{"formula": "amorphous InGaZnO4", "case": "Zn atom (bonded to 5 O; 3.81 Å from the defect) at an O vacancy (charge 0; the missing O was bonded to 2 In, 1 Ga and 1 Zn; nearest metals Ga at 1.4 Å, In at 2.0 Å, Zn at 2.5 Å, In at 2.7 Å and Zn at 3.2 Å)", "xc": "r2SCAN", "remark": "not checked against measurements; a learned potential made the glass; with the core hole its sign may differ", "initial-state Zn 1s binding energy relative to the average for zinc in the defect-free film [eV]": -0.13, "initial-state Zn 1s core-level binding energy shift relative to the same atom in the defect-free structure [eV]": 0.01}